Calculations on an O atom (neighbours Ga at 1.86 Å (which has 4 O), Zn at 1.91 Å (3 O), Ga at 2.05 Å (5 O); 2.7 Å from the defect) at interstitial H (charge 0; as H on metal; nearest metals Zn at 1.6 Å, Ga at 3.5 Å, Ga at 4.1 Å, Ga at 4.2 Å and In at 4.4 Å) in low-density a-InGaZnO₄ model with ρ = 4.75 g·cm⁻³ with r²SCAN (remark: a learned potential made the glass; this form is never the stable one in HSE06) yield an isotropic ¹⁷O hyperfine coupling of -49.0 MHz, a principal ¹⁷O hyperfine value (smallest in size) of -22.0 MHz, a principal ¹⁷O hyperfine value (middle in size) of -22.0 MHz and a principal ¹⁷O hyperfine value (largest in size) of -101 MHz.